rupture of the silicon–oxygen bond of the low-k organosilicate model compound Si(CH₃)₂F-OSiH₃ by the HF₂⁻ anion in an aqueous medium, 3 extra explicit H2O, [etchant] = 1 M, associative pathway | ωB97M-V/C-PCM//B3LYP-D4 (remark: this method missed its lab check) | Gibbs energy of the reactant complex relative to the separated reactants (25 °C) 38.6 kJ/mol | Gibbs energy of the first transition state relative to the separated reactants (Si-F forms, 25 °C) 52.8 kJ/mol | Gibbs energy of the intermediate relative to the separated reactants (adduct, 25 °C) 50.1 kJ/mol | Gibbs energy of the second transition state relative to the separated reactants (Si-O breaks and H transfer, 25 °C) 66.3 kJ/mol | Gibbs energy of the product complex relative to the separated reactants (25 °C) 43.2 kJ/mol
aqueous cleavage of the Si-O bond of Si(CH3)3-OSi(OH)3 (a cluster model of a silylated oxide or low-k film) by water, +3 explicit H2O, pure H2O, direct, no adduct | PBE0-D3(BJ)/SMD//B3LYP-D4 (remark: this method missed its lab check) | Gibbs energy of the reactant complex relative to the separated reactants (25 °C) 3.2 kJ/mol | Gibbs energy of the transition state relative to the separated reactants (Si-O forms, Si-O breaks and 3 H transfers, 25 °C) 150.3 kJ/mol | Gibbs energy of the product complex relative to the separated reactants (25 °C) 20.1 kJ/mol
aqueous cleavage of the Si-O bond of Si(CH3)2(OSi(CH3)3)-OSi(CH3)3 by OH⁻, 3 extra explicit H2O, [etchant] = 1 M, associative pathway | LC-ωPBE-D3(BJ)/SMD//B3LYP-D4 (remark: this method missed its lab check) | Gibbs energy of the reactant complex relative to the separated reactants (25 °C) 33.2 kJ/mol | Gibbs energy of the intermediate relative to the separated reactants (adduct, 25 °C) 91.9 kJ/mol | Gibbs energy of the second transition state relative to the separated reactants (Si-O breaks, 25 °C) 102.5 kJ/mol | Gibbs energy of the product complex relative to the separated reactants (25 °C) 18.6 kJ/mol
HF₂⁻ attack on a SiF₃-SnH₃ cluster representing SiGeSn with Si–Sn bond rupture in aqueous medium, 3 extra explicit H2O, [etchant] = 1 M, associative pathway | ωB97M-V/C-PCM//B3LYP-D4 (remark: this method missed its lab check) | Gibbs energy of the reactant complex relative to the separated reactants (25 °C) 17.5 kJ/mol | Gibbs energy of the first intermediate relative to the separated reactants (adduct, 25 °C) -15.3 kJ/mol | Gibbs energy of the second transition state relative to the separated reactants (Si-F forms and H transfer, 25 °C) -1.8 kJ/mol | Gibbs energy of the second intermediate relative to the separated reactants (adduct, 25 °C) -17.2 kJ/mol | Gibbs energy of the third transition state relative to the separated reactants (Si-Sn breaks, 25 °C) -4.7 kJ/mol | Gibbs energy of the third intermediate relative to the separated reactants (with the bond broken and a new group on the center, 25 °C) -20.7 kJ/mol
HF-induced splitting of In(OH)₂(H₂O)-PH₂ (InP model cluster) at its In–P bond under aqueous conditions, plus 3 explicit H2O, etchant conc. 1 M, route beginning with attachment of the incoming group to the metal | ωB97M-V/C-PCM//B3LYP-D4 (remark: this method missed its lab check; includes the metal's uptake of water; the metal may hold too few waters) | Gibbs energy of the reactant complex relative to the separated reactants (25 °C) -28.0 kJ/mol | Gibbs energy of the first transition state relative to the separated reactants (H transfer, 25 °C) 50.5 kJ/mol | Gibbs energy of the first intermediate relative to the separated reactants (with the bond whole and no new group other than water on the metal, 25 °C) 4.5 kJ/mol | Gibbs energy of the second intermediate relative to the separated reactants (with the bond whole and a new group other than water on the metal, 25 °C) -20.1 kJ/mol | Gibbs energy of the third transition state relative to the separated reactants (In-P breaks, 25 °C) -9.6 kJ/mol | Gibbs energy of the product complex relative to the separated reactants (25 °C) -12.1 kJ/mol
H₃O⁺-assisted Si–O scission of Si(NH₂)₃-OSiH₃ (SiON cluster model) by HF in water, 3 extra explicit H2O, [preassociated etchant] = 1 M, associative mechanism | PBE0-D3(BJ)/SMD//B3LYP-D4 (remark: this method missed its lab check) | Gibbs energy of the reactant complex relative to the separated reactants (25 °C) -38.5 kJ/mol | Gibbs energy of the first transition state relative to the separated reactants (Si-F forms and 2 H transfers, 25 °C) -20.0 kJ/mol | Gibbs energy of the first intermediate relative to the separated reactants (adduct, 25 °C) -64.6 kJ/mol | Gibbs energy of the second intermediate relative to the separated reactants (adduct, 25 °C) -111.6 kJ/mol | Gibbs energy of the third transition state relative to the separated reactants (Si-O forms, 25 °C) -70.7 kJ/mol | Gibbs energy of the third intermediate relative to the separated reactants (adduct, 25 °C) -99.9 kJ/mol
the aqueous cleavage of the Si-Si bond of Si(SiH3)F2-SiH3 (a cluster model of silicon) by F⁻, 3 further explicit waters, etchant at 1 mol/L, associative path | DLPNO-CCSD(T)/CBS//B3LYP-D4 plus ωB97M-V/SMD solvation (remark: this method missed its lab check) | Gibbs energy of the reactant complex relative to the separated reactants (25 °C) 35.2 kJ/mol | Gibbs energy of the first intermediate relative to the separated reactants (adduct, 25 °C) -2.3 kJ/mol | Gibbs energy of the second intermediate relative to the separated reactants (with the bond broken and a new group on the center, 25 °C) 52.1 kJ/mol | Gibbs energy of the third transition state relative to the separated reactants (Si-O forms and H transfer, 25 °C) 56.4 kJ/mol | Gibbs energy of the product complex relative to the separated reactants (25 °C) -119.4 kJ/mol
aqueous-phase oxidation of GeH₃-SnH₃ (a model cluster for GeSn) with H₂O₂ at the Ge-Sn bond, +3 explicit H2O, 1 M etchant, 1-step oxidation | ωB97M-V/C-PCM//B3LYP-D4 (remark: this method missed its lab check) | Gibbs energy of the reactant complex relative to the separated reactants (25 °C) 42.2 kJ/mol | Gibbs energy of the transition state relative to the separated reactants (Ge-O forms, Sn-O forms, Ge-Sn breaks and O-O breaks, 25 °C) 159.0 kJ/mol | Gibbs energy of the product complex relative to the separated reactants (25 °C) -297.7 kJ/mol
the aqueous cleavage of the Si-O bond of Si(OH)2F-OSi(OH)3 (a cluster model of SiO2) by OH⁻ with N(CH3)4⁺, 3 further explicit waters, etchant at 1 mol/L, its parts already together, associative path | PBE0-D3(BJ)/SMD//B3LYP-D4 (remark: this method missed its lab check) | Gibbs energy of the reactant complex relative to the separated reactants (25 °C) -51.6 kJ/mol | Gibbs energy of the first transition state relative to the separated reactants (Si-O forms and H transfer, 25 °C) -10.1 kJ/mol | Gibbs energy of the intermediate relative to the separated reactants (adduct, 25 °C) -39.8 kJ/mol | Gibbs energy of the second transition state relative to the separated reactants (Si-O breaks, 25 °C) -2.3 kJ/mol | Gibbs energy of the product complex relative to the separated reactants (25 °C) -37.1 kJ/mol
Ge-Ge bond cleavage in Ge(GeH₃)₂F-GeH₃ (a cluster model of germanium) by HF₂⁻ in aqueous solution, 3 extra explicit H2O, [etchant] = 1 M, associative pathway | ωB97M-V/SMD//B3LYP-D4 (remark: this method missed its lab check) | Gibbs energy of the reactant complex relative to the separated reactants (25 °C) 21.6 kJ/mol | Gibbs energy of the first intermediate relative to the separated reactants (adduct, 25 °C) 30.8 kJ/mol | Gibbs energy of the second intermediate relative to the separated reactants (with the bond broken and a new group on the center, 25 °C) 123.5 kJ/mol | Gibbs energy of the product complex relative to the separated reactants (25 °C) 3.7 kJ/mol
NH₃-assisted H₂O₂ oxidation of the Si-Si bond of the Si model cluster Si(OH)₃-SiH₃ in aqueous solution, 3 more explicit waters, c(etchant) = 1 mol/L, etchant preassembled, oxidation in multiple steps | r2SCAN-D4/SMD//B3LYP-D4 (remark: this method missed its lab check) | Gibbs energy of the reactant complex relative to the separated reactants (25 °C) 13.3 kJ/mol | Gibbs energy of the first transition state relative to the separated reactants (Si-O forms, 25 °C) 41.0 kJ/mol | Gibbs energy of the intermediate relative to the separated reactants (adduct, 25 °C) 23.5 kJ/mol | Gibbs energy of the second transition state relative to the separated reactants (Si-O forms, Si-Si breaks, O-O breaks and H transfer, 25 °C) 15.0 kJ/mol | Gibbs energy of the product complex relative to the separated reactants (25 °C) -523.9 kJ/mol
HF₂⁻ attack on a Si(OH)F₂-OSiH₃ cluster representing SiO₂ with Si–O bond rupture in aqueous medium, 6 extra explicit H2O, [etchant] = 1 M, associative pathway | r2SCAN-D4/SMD//B3LYP-D4 (remark: this method missed its lab check) | Gibbs energy of the reactant complex relative to the separated reactants (25 °C) 7.7 kJ/mol | Gibbs energy of the first transition state relative to the separated reactants (Si-F forms, 25 °C) 24.0 kJ/mol | Gibbs energy of the first intermediate relative to the separated reactants (adduct, 25 °C) -0.1 kJ/mol | Gibbs energy of the second transition state relative to the separated reactants (Si-F forms and H transfer, 25 °C) 24.4 kJ/mol | Gibbs energy of the second intermediate relative to the separated reactants (adduct, 25 °C) -6.6 kJ/mol | Gibbs energy of the third intermediate relative to the separated reactants (adduct, 25 °C) -3.0 kJ/mol